When BaSrO₄ (Pmmn) (m/n superlattice, m = 2, n = 2) is calculated with r²SCAN, the ΔE_f is -2.02 eV/atom.

When Ga2InN2As (P3m1) is calculated with HSE06 (remark: doubtful: it includes the strain energy of another functional's geometry), the ΔE_f is -0.04 eV/atom.

When SrAu₂SiS₃Se (P1) is calculated with rev-vdW-DF2 (remark: doubtful: it includes the strain energy of another functional's geometry), the ΔE_f is -0.82 eV/atom.

When HfTiGeSi₃ (C2) is calculated with r²SCAN+D3(BJ), the ΔE_f is -0.50 eV/atom.

We ran AM05 on KNa2CuO2 (I4/mmm) and found that its ΔE_f is -1.10 eV/atom.

When MgIn₂ZrN₄ (I-42m) is calculated with r²SCAN+D3(BJ)-ATM, the ΔE_f is -0.78 eV/atom.

We ran vdW-DF3-opt2 on Zn₃Si₂GeP₆ (C2) and found that its ΔE_f is -0.25 eV/atom.

We ran MS-PBEl on Rh₃Si (I4/mcm) (remark: doubtful: it includes the strain energy of another functional's geometry) and found that its ΔE_f is -0.52 eV/atom.